Calculated properties

When CsOH·2H₂O [P4mm] (compare: structure) is calculated with PBEsol against the same structure, the PBEsol energy above the lower-energy polymorph reported for this attempt is 14 meV per atom.
We ran PBEsol against the same structure on LiLuO₂ [P2₁/c] (compare: structure) and found that its PBEsol energy above the lower-energy polymorph reported for this attempt is 37 meV per atom.
We ran PBEsol against the same structure on strontium metaphosphate (SrP₂O₆) [C2] (compare: structure) and found that its PBEsol energy above the lower-energy polymorph reported for this attempt is 43 meV per atom.
When sodium chromate(VI) (Na₂CrO₄) [Fd-3m] (compare: structure) is calculated with PBEsol against the same structure, the PBEsol energy above the lower-energy polymorph reported for this attempt is 36 meV per atom.